DFT results

Crystal & Space group & Functional & Remark & Heat of formation [eV atom⁻¹] \\
\hline
tetragonal Au2 O4 Pb1 & I4$_1$/a & PBE & doubtful: it includes the strain energy of another functional's geometry & -0.52 \\
tetragonal Al1 S2 Si2 V1 & P4mm & PBE & - & -0.29 \\